DFT results

crystal & space group & method & lowest optical phonon at the zone centre (negative if imaginary) [cm⁻¹] \\
\hline
PbGe$_{2}$Si$_{5}$ & No. 121 & HSE06 & 80.62 \\
SrGaAlS$_{4}$ & No. 125 & CAM-B3LYP & 58.07 \\